First-principles data

Calculations on the cobalt nickel boride Co$_{3}$Ni$_{5}$B$_{4}$ (#38) with DFT-PBEsol yield a net magnetization of 0.15 μ_B/atom.